When the (11-23) surface of Mg2Ni3Cu in R-3m (no spin) is calculated with r2SCAN, the surface energy γ is 1.70 J m-2.
We ran r²SCAN+rVV10 on MoTe5O18 in P-3 and found that its mean atomic volume is 11.4 Å³/atom.
We ran r²SCAN+rVV10 on MnIn31As31Te in R3m and found that its mean atomic volume is 28.2 Å³/atom.
When the (001) facet of PdAu₉Ta₁₂N₁₀ in Pm, monoclinic is calculated with RPBE, the RPBE adsorption energy of H is 0.32 eV, the DFT-RPBE OH adsorption energy is 1.54 eV and the relative adsorption energy E_ad(H) − E_ad(OH) at the RPBE level is -1.22 eV.
We ran HSE06 on CaYSiO₃N in Pnma, orthorhombic and found that its calculated bandgap energy is 3.74 eV.
We ran r2SCAN on Sc₄Hf₂C₅ in C2/m, monoclinic and found that its modulus of elasticity in shear is 106 GPa and its elastic modulus (E) is 254 GPa.
When MoSi₇Se₈S₇Cl in P1, triclinic is calculated with r²SCAN+rVV10 (remark: the magnetic order is undecided), the max. atomic moment is 1.94 μB, the magnetization is 0.06 T and the energy of the lowest non-ferromagnetic order relative to the ferromagnetic state is -1 meV per magnetic atom.
When the (010) facet of Nb₂AuN in Cmcm, orthorhombic is calculated with PBEsol, the work function is 4.95 eV.
We ran the study of a molecule's splitting in DFT (r²SCAN, on a path from the gas that only a learned potential relaxed) on the (001) facet of PbYBi₁₀OSe₈ in Cm, monoclinic (remark: on the Se side of (001)) and found that its r2SCAN activation energy for H₂O dissociation from the gas phase is 0.00 eV.
When Ra₂Pa₂O₇ in Imma, orthorhombic is calculated with r2SCAN, the ΔH_f is -3.63 eV/atom.
We ran revTPSS on Ta₂Ru₈Al₇Ge in Amm2, orthorhombic and found that its calculated bandgap energy is 0.00 eV.
We ran r2SCAN on the (101) facet of BeAlF₅ in P4/n, tetragonal and found that its surface energy γ is 0.84 J m-2.